Computed values

crystal  symmetry  case  theory  remark  specific surface energy [J/m2]
(110) Ir5CuAl4 surface  P4/mmm, No. 123  thickness t = 6.3 Å  LDA  doubtful: it includes the strain energy of another functional's geometry  2.8